DFT results

crystal, case, method, remark, O K-edge absorption cross section at the 1st of 3 peaks [Mb], O K-edge XAS intensity at the top of peak 2 of 3 (as a cross section) [Mb], O K-edge absorption cross section at the 3rd of 3 peaks [Mb]
InGaZnO4 (amorphous), "O atom (neighbours Ga at 1.87 Å (which has 4 O), Ga at 1.90 Å (4 O), In at 2.13 Å (5 O); 2.42 Å from the defect) at an O vacancy (charge +2; the missing O was bonded to 3 In and 1 Ga; nearest metals In at 2.2 Å, Ga at 2.4 Å, In at 2.4 Å, In at 2.6 Å and Ga at 3.4 Å), broadening of 1 eV, energy axis shifted so the ZnO peak matches experiment", LAK with a full core hole on r2SCAN geometries, not checked against measurements; a learned potential made the glass, 1.09, 1.12, 0.66